Calculations on Tl3TiBr7 (Cm) with r2SCAN+rVV10 yield an electric field gradient V_zz at Ti of 0.078 ×10²¹ V/m², a (V_xx − V_yy)/V_zz at the Ti site of 0.73, a Ti NQCC (absolute value) of 0.465 MHz and a highest-frequency Ti NQR line of 0.094 MHz. With r2SCAN+rVV10, we obtain for C14H12N2O4Pb (P-1) an electric field gradient V_zz at Pb of -19.1 ×10²¹ V/m² and a (V_xx − V_yy)/V_zz at the Pb site of 0.97. Calculations on La2Pt4Ge3Si (P-4m2) with r²SCAN yield an electric field gradient V_zz at La of 1.50 ×10²¹ V/m², a (V_xx − V_yy)/V_zz at the La site of 0.55, a La NQCC (absolute value) of 7.46 MHz, a highest-frequency La NQR line of 1.55 MHz, an electric field gradient V_zz at Si of -2.58 ×10²¹ V/m² and a (V_xx − V_yy)/V_zz at the Si site of 0.00. With r²SCAN, we obtain for K6O(PO4)Cl (F-43m) an electric field gradient V_zz at K of 4.77 ×10²¹ V/m², a (V_xx − V_yy)/V_zz at the K site of 0.45, a K NQCC (absolute value) of 6.95 MHz, a highest-frequency K NQR line of 3.59 MHz, an electric field gradient V_zz at P of 0.00 ×10²¹ V/m² and an electric field gradient V_zz at Cl of 0.00 ×10²¹ V/m². Calculations on NaAsI4 (C2/c) with r2SCAN+rVV10 yield an electric field gradient V_zz at Na of 0.66 ×10²¹ V/m², a (V_xx − V_yy)/V_zz at the Na site of 0.40, a Na NQCC (absolute value) of 1.66 MHz, a highest-frequency Na NQR line of 0.851 MHz, an electric field gradient V_zz at As of 6.46 ×10²¹ V/m² and a (V_xx − V_yy)/V_zz at the As site of 0.59. Calculations on C11H17NO (C2) with r2SCAN+rVV10 yield an electric field gradient V_zz at O of 16.0 ×10²¹ V/m², a (V_xx − V_yy)/V_zz at the O site of 0.93, an O NQCC (absolute value) of 9.92 MHz, a highest-frequency O NQR line of 2.65 MHz, an electric field gradient V_zz at N of -10.4 ×10²¹ V/m² and a (V_xx − V_yy)/V_zz at the N site of 0.02. With r²SCAN, we obtain for LaTiPt2Zn (I-4m2) an electric field gradient V_zz at La of 8.52 ×10²¹ V/m², a (V_xx − V_yy)/V_zz at the La site of 0.00, a La NQCC (absolute value) of 42.4 MHz, a highest-frequency La NQR line of 9.09 MHz, an electric field gradient V_zz at Ti of 0.92 ×10²¹ V/m² and a (V_xx − V_yy)/V_zz at the Ti site of 0.00. Calculations on HfVGa (I4/mmm) with r²SCAN yield an electric field gradient V_zz at Hf of -7.85 ×10²¹ V/m², a (V_xx − V_yy)/V_zz at the Hf site of 0.19, a Hf NQCC (absolute value) of 640 MHz, a highest-frequency Hf NQR line of 137 MHz, an electric field gradient V_zz at V of 3.41 ×10²¹ V/m² and a (V_xx − V_yy)/V_zz at the V site of 0.21. Calculations on YMg16Al12 (I-43m) with r²SCAN yield an electric field gradient V_zz at Y of 0.00 ×10²¹ V/m², an electric field gradient V_zz at Al of -1.09 ×10²¹ V/m², a (V_xx − V_yy)/V_zz at the Al site of 0.12, an Al NQCC (absolute value) of 3.85 MHz and a highest-frequency Al NQR line of 1.15 MHz. Calculations on La4NSe2S (P2/m) with r2SCAN+rVV10 yield an electric field gradient V_zz at N of 0.33 ×10²¹ V/m², a (V_xx − V_yy)/V_zz at the N site of 0.92, a N NQCC (absolute value) of 0.164 MHz, a highest-frequency N NQR line of 0.161 MHz, an electric field gradient V_zz at S of -0.39 ×10²¹ V/m² and a (V_xx − V_yy)/V_zz at the S site of 0.15. With r²SCAN, we obtain for TiNi4As2 (P4_2/mnm) an electric field gradient V_zz at Ti of -1.34 ×10²¹ V/m², a (V_xx − V_yy)/V_zz at the Ti site of 0.18, a Ti NQCC (absolute value) of 8.02 MHz, a highest-frequency Ti NQR line of 1.71 MHz, an electric field gradient V_zz at Ni of -2.31 ×10²¹ V/m² and a (V_xx − V_yy)/V_zz at the Ni site of 0.65. Calculations on Pd3Sn2 (Ibam) with r²SCAN yield an electric field gradient V_zz at Sn of -9.99 ×10²¹ V/m² and a (V_xx − V_yy)/V_zz at the Sn site of 0.47.